Computed values

compound, symmetry, case, theory, density of electronic states g(E) within roughly 0.4 eV on either side of the Fermi level [states/eV per atom]
tetragonal ordered La3In0.75Al0.25, P4/mmm, -, HSE06, 1.008
rhombohedral RuCoNi2Si8, R-3m, at 9 GPa, vdW-DF3-opt2, 0.250